DFT results

At the r2SCAN molecular dynamics level, the recoil ejection of AlO from the surface of initially adsorbate-free Al(111) slab with O added at an areal density of 3.6 nm⁻² (kick along the outward normal to the group AlO as a whole with ligands that it shared with its neighbours, which has 6 Al-Al, 1 Al-O and 2 O-Al bonds to the surface and whose Al lies 0.61 Å below the highest atom, 0.83 nm² cell at 0 K, one trajectory after a recoil of 12.33 eV) shows a kinetic energy of AlO along the surface normal at t = 7.28 fs of 11.41 eV, a kinetic energy of AlO along the surface normal at t = 14.6 fs of 9.88 eV, a kinetic energy of AlO along the surface normal at t = 22.01 fs of 8.27 eV, a kinetic energy of AlO along the surface normal at t = 31.16 fs of 6.55 eV, a kinetic energy of AlO along the surface normal at t = 40.97 fs of 5.23 eV and a kinetic energy of AlO along the surface normal at t = 51.33 fs of 4.22 eV.